Simulation summary

We ran ωB97M-V/SMD//B3LYP-D4 on the intermediate in the aqueous oxidation of the Si-Ge bond of Si(GeH3)2(OH)-GeH3 (a cluster model of SiGe) by HO2⁻ (3 further explicit waters, etchant at 1 mol/L, multistep oxidation; at this point: adduct) and found that its WBI of the Si–Ge bond to the leaving group is 0.85, its central Si atomic charge (IAO) is 0.90 e and its intrinsic atomic orbital (IAO) charge of the departing germanium is 0.12 e.
When a C atom (bonded to 3 H and N; C-N 1.46 Å) of intact adsorbed Hf(NMe2)4 on a-Si3N4 with 4.3 NH2 sites and 4.3 NH sites per nm² of surface (coverage 0.86 × 10¹⁴ cm⁻²) is calculated with PBEsol ΔSCF on r2SCAN+rVV10 geometries (remark: not checked against measurements; one small patch, and a learned potential made the glass; the surface is metastable, as it has a lower form; a bond of the surface opens), the C 1s binding energy minus that of C bonded to 3 H and one N in Hf(NMe2)4 gas is -1.77 eV.
We ran HSE06-D3(BJ)//r2SCAN+rVV10 on the etch step (*O)SiF3 + CH3F(g) → *OCH3 + SiF4(g) (CH3F breaking the last Si-O back bond; once the site has reacted with 2 HF) on SiO2(101) surface in the α-cristobalite phase with a silanol number of 4.9 OH/nm² (single silanols) (1.63 nm² supercell) (remark: not checked against measurements) and found that its initial-state adsorption energy Ead (negative for binding) is -0.33 eV, its overall reaction energy (isolated reactants to isolated products) is -0.13 eV, its final-state energy relative to the separated reactants (products still adsorbed) is -0.20 eV and its E_des of the gaseous product is 0.07 eV.
When HfI4 adsorbed on amorphous HfO2 with 6.7 OH per nm² (1.19 nm² cell) is calculated with r2SCAN+rVV10 (remark: not checked against measurements; one patch of a glass that a learned potential made), the molecular adsorption energy, E(surface + molecule) − E(surface) − E(molecule) is -2.93 eV.
We ran optB88-vdW//rev-vdW-DF2 on the decomposition of the SiO adsorbate to O and Si adatoms on silicon-terminated tetragonal MoSi2(112) (remark: the same calculation in rev-vdW-DF2 missed its lab check; the surface itself rearranges) and found that its reaction barrier measured from the adsorbed reactant is 0.76 eV.
When a N vacancy in sinoite (Si2N2O) (N↑ − N↓ equivalent to 0 μB at q = +1 and 1 μB at q = 0) is calculated with HISS + one-dimensional multiphonon theory with HSE06 coupling (remark: the same atoms are lower as another defect; from an extrapolated curve; other routes probably dominate; depends on where the coupling is taken; such values missed their lab check badly, and real capture can be far faster), the electron trapping cross-section at 300 K, direct multiphonon mechanism, trap charge +1 before capture is 2.5e-23 cm².
When O at an interstitial site neighboring H at an interstitial site in diamond cubic Si (charge -1, Cs symmetry, atom: the defect's H, with 1 Si as neighbours) is calculated with r²SCAN, the Einstein frequency along the stiffest axis (all other atoms fixed) is 1364 cm⁻¹, the ν̃_E (intermediate-stiffness axis, all other atoms fixed) is 814 cm⁻¹ and the Einstein wavenumber along the softest principal axis (all other atoms fixed) is 776 cm⁻¹.
When an In atom (bonded to 5 O; 3.09 Å from the defect) at an O vacancy (charge 0; the missing O was bonded to 1 Ga and 2 Zn; nearest metals Ga at 1.5 Å, Zn at 1.7 Å, Zn at 2.8 Å, In at 3.1 Å and Ga at 3.6 Å) in a-InGaZnO4 (low density, 4.75 g/cc) is calculated with LAK on r2SCAN geometries (remark: such values missed their lab check, which had only other elements; a learned potential made the glass), the C_Q (e²qQ/h) of ¹¹⁵In is -120 MHz.
We ran r2SCAN+rVV10 on monoclinic (P21/c) Hf0.5Zr0.5O2 with N on 1.56% of the anion sites and F on 1.56% of the anion sites (0 GPa, Hf16Zr16O62NF quasirandom supercell, single configuration) and found that its CN_eff(Hf) is 6.7, its mean bond distance of Hf to its bonded neighbours is 2.130 Å, its CN_eff(Zr) is 6.7, its mean bond distance of Zr to its bonded neighbours is 2.140 Å, its CN_eff(O) is 3.4 and its mean bond distance of O to its bonded neighbours is 2.135 Å.
We ran r2SCAN with semicore states on an O atom (bonded to 2 In and 2 Ga at 1.87 to 2.22 Å) in a-InGaZnO (In:Ga:Zn = 4:1:1) (quenched structure 4, no defects) (remark: such values missed their lab check; a learned potential made the glass) and found that its C_Q(¹⁷O) is 3.06 MHz.
We ran transition-state theory on ωB97M-V//r2SCAN+rVV10 on the reaction O-H* + Ru(tmm)(CO)3 → O-Ru(CO)3(tmm·H)* (Ru(tmm)(CO)3 = tricarbonyl(trimethylenemethane)ruthenium) at a full inhibitor layer of butylphosphonic acid (bound by BuPO3H2 + OH* → PC4H10O3* + H2O; 3.4 per nm²) on amorphous TiO2 with 4.1 OH per nm² (1.46 nm² cell, gas at 10 Pa) (remark: not checked against measurements; from a constrained structure, not a true saddle; one patch of a glass that a learned potential made; the final products' energy is unknown; with estimated vibrations) and found that its log10 of the site-normalized net reaction rate in s⁻¹ at 150 °C, with competing channels neglected is -66.1, its log10 of the site-normalized net reaction rate in s⁻¹ at 250 °C, with competing channels neglected is -53.6 and its log10 of the site-normalized net reaction rate in s⁻¹ at 350 °C, with competing channels neglected is -45.2.
We ran r2SCAN + defect scattering theory on Ge substituting for Si in Mo3Si (Pm-3n) (remark: not checked against measurements) and found that its residual resistivity increase per at.% of defects, dilute limit is 0.172 μΩ cm per at.%.
When the reaction IrH(PF3)2* → IrH(PF3)* + PF3* on Ir(111) is calculated with r2SCAN+rVV10//rev-vdW-DF2 (remark: the same calculation in rev-vdW-DF2 missed its lab check; the saddle has no imaginary mode on a rigid slab), the reaction barrier measured from the adsorbed reactant is 0.34 eV.
We ran ωB97M(2)//PBE0-D3(BJ) on the gas-phase reaction ZrBr4 + H2S → ZrBr3(SH) + HBr (remark: not checked against measurements; the barrier from the reactants' complex may be much higher) and found that its Δ‡H (one step, 298 K, from separated reactants) is 70.9 kJ mol⁻¹.
We ran r2SCAN+rVV10//rev-vdW-DF2 on CCHC(C)CHCHCC on Ru(0001) with 3.9 preadsorbed CO per nm² (1.02 nm² surface supercell) (remark: the same calculation in rev-vdW-DF2 missed its lab check on clean surfaces) and found that its E_f (vs. CH4(g), H2(g)) is 9.58 eV and its ΔE_ads relative to the clean surface (positive = weaker adsorption) is 0.45 eV.
We ran transition-state theory on r2SCAN+rVV10 on butanethiol adsorbed on GaN(0001) with 75% of the surface Ga atoms bearing OH and 25% bearing H2O (supercell area 1.05 nm², p_gas = 10 Pa) (remark: not checked against measurements; the polar slab has an unscreened field; the slab has a lower form) and found that its base-10 logarithm of the equilibrium fractional coverage of the intact adsorbate at 250 °C, without reactions is -7.7.
When the Σ31 (651)[-111] symmetric tilt grain boundary in fcc Cu is calculated with PBEsol + Landauer transport (remark: the same calculation in r2SCAN missed its lab check), the resistance–area product (RA) is 0.0928 fΩ m², the ⟨R⟩, average electron reflection probability is 9.78 % and the ballistic Landauer conductance per unit area is 1.053 ×10¹⁵ S/m².
When Mg(OH)⁺ formation via neutral loss of OH from Mg(OH)2⁺ in the gas phase is calculated with ωB97M-V//ωB97X-D3(BJ) (remark: not checked against measurements), the E_diss at 0 K is 1.66 eV.
We ran RPBE//rev-vdW-DF2 on the reaction C2* → 2 C* on N-terminated ε-TaN(10-11) (remark: not checked against measurements) and found that its ΔEr (each adsorbed species calculated separately) is 0.95 eV.
We ran PBEsol ΔSCF on r2SCAN+rVV10 geometries on a C atom (bonded to 2 H and 2 C; one of 2 alike) of intact adsorbed tricarbonyl(1,3-cyclohexadiene)ruthenium on adsorbate-free Mo(110) (coverage 0.89 × 10¹⁴ cm⁻²) (remark: not checked against measurements; a charge-transfer final state, so the main line may lie higher) and found that its core-level C 1s binding-energy shift (relative to C bonded to 2 H and 2 C in gaseous Ru(chd)(CO)3, after adding the adsorbate-free surface's work function) is -1.12 eV.
We ran HSE06+D3(BJ)//r2SCAN+rVV10 on Ru_2 cluster supported on a MoSe2 monolayer (most stable configuration found, no reaction with the surface) (remark: the same calculation in r2SCAN+rVV10 missed its lab check; rests on an intact structure that is metastable against reacting with the surface; the flat form isn't level) and found that its binding energy per atom relative to isolated adatoms (positive = bound) is 0.17 eV, its E_(N−1) + E1 − EN (adsorbed clusters and isolated adatom) is 0.33 eV and its Eb = (E_slab + n E_atom − E_cluster/slab)/n is 2.55 eV.
When antipolar orthorhombic (Pbca) Hf0.5Zr0.5O2 doped with 6.25 cat.% Gd, charge-compensated by oxygen vacancies on 1.56% of the O sites (epitaxially strained to the (001) plane of the polar phase at +1% biaxial strain, in its own lowest-energy orientation, single Hf15Zr15Gd2O63 SQS) is calculated with r2SCAN+rVV10, the V/N_cation is 33.97 Å3 and the (σxx + σyy)/2 with z along the plane normal, tensile positive is 2.9 GPa.
We ran optB88-vdW//rev-vdW-DF2 on CH3N(CH3)CH2CN(CH2)CH3 adsorbed on CoAl(110) exposing both Al and Co atoms (remark: the same calculation in rev-vdW-DF2 missed its lab check) and found that its formation energy taking CH4(g), NH3(g) and H2(g) as reference states is 5.24 eV.
We ran r²SCAN on oxygen vacancy near the a-HfO2/a-In3GaZn2O8 interface (mixed Ga/In/Zn coordination (1/2/1), 1.7 Å inside a-In3GaZn2O8 from interface 1) (remark: one site in one model; shallow levels aren't counted; a nearby site is lower; a lower state of another sort isn't counted; a lower structure may be missing) and found that its energetically favored charge state with the Fermi level at the top of the valence band of amorphous In3GaZn2O8 is 2 e and its defect charge state with the Fermi level at the conduction band edge of amorphous In3GaZn2O8 is 0.00 e.
When a free-standing ZrO2 slab (parent phase: polar orthorhombic Pca21, orientation: (101), cation layers: 8) (polar along c, each face carrying 3 HCl per 37 Å² surface cell) is calculated with one-shot HSE06 on r2SCAN+rVV10 orbitals and geometries (remark: not checked against measurements; includes the effect of the field from its faces' net charge; it may have no barrier to the lower form; only metastable), the slab energy in excess of the bulk crystal and free HCl at 0 K, divided by the total area of both surfaces is 0.097 J/m^2, the formation energy relative to monoclinic P21/c bulk and gas-phase HCl at 0 K is 90.4 meV per cation and the ΔE per adsorbed HCl with respect to the clean film (negative when adsorption is favored) is -1.299 eV.
We ran r2SCAN+rVV10 on wurtzite GaN with Er on 8.33% of the cation sites (stress-free, one quasi-random Ga44Er4N48 cell, single domain) and found that its clamped-ion piezoelectric constant e33 is -0.87 C/m², its ion-relaxation contribution to e33 is 1.95 C/m² and its clamped-ion elastic constant C33 is 427 GPa.
When migration of the As interstitial in α-BeO (path: the lowest for long-range travel, charge -1) is calculated with r²SCAN (remark: a rival form or path lies close; not checked against measurements), the pressure derivative of the migration barrier, dE_m/dP is 1.1 Å3, the biaxial strain sensitivity of the activation energy for migration, (001) plane, tension positive is -20 meV/%, the min. dE_m/dε over orientations (uniaxial stress ∥ [100], tensile ε > 0) is -48 meV/% and the upper limit over orientations of the slope of hopping barrier versus tensile strain, uniaxial loading along [100] is 25 meV/%.
When the gas-phase dissociative electron attachment e⁻ + Rh(NMe2) → Rh + NMe2⁻ is calculated with r2SCAN-D4//ωB97X-D3(BJ) (remark: not checked against measurements; a ground state's spin is unsure; an atom's spin-orbit lowering may be too small), the thermochemical threshold at 0 K is 1.84 eV.
When the reaction Si2H6 → SiH2(SiH3)* + H* on amorphous Al2O3 film surface with an areal OH density of 7.2/nm² (supercell area 1.11 nm², p_gas = 10 Pa) is calculated with transition-state theory on HSE06-D3(BJ)//r2SCAN+rVV10 (remark: r2SCAN+rVV10 missed its lab check on sticking probabilities; a lower path may exist; a product has no bond to the surface, and might desorb; includes a surface proton's move; one patch of a glass that a learned potential made; the product can fall back, so it assumes a further step that takes 1 s; the saddle may be that of another motion; the slab has a lower form; with estimated vibrations), the log10 of the site-normalized net reaction rate in s⁻¹ at 150 °C, with competing channels neglected is -9.4, the log10 of the site-normalized net reaction rate in s⁻¹ at 250 °C, with competing channels neglected is -10.2, the log10 of the site-normalized net reaction rate in s⁻¹ at 350 °C, with competing channels neglected is -10.7 and the log10 of the site-normalized net reaction rate in s⁻¹ at 450 °C, with competing channels neglected is -11.1.
When TiCl4 adsorbed on clean tungsten (110) surface (1.13 nm² surface unit cell) is calculated with r2SCAN+rVV10, the molecular adsorption energy, E(surface + molecule) − E(surface) − E(molecule) is -3.78 eV.
We ran CCSD(T)//ωB97X-D3(BJ) on the RhFCl + F channel of gas-phase RhF2Cl dissociation (remark: not checked against measurements) and found that its energy required to break the bond at T = 0 K is 2.90 eV.
We ran B2GP-PLYP-D3(BJ)//ωB97X-D3(BJ) on dissociative electron attachment to gas-phase Ag(C2H4) giving Ag⁻ + C2H4 (remark: not checked against measurements) and found that its thermochemical threshold at 0 K is -1.03 eV.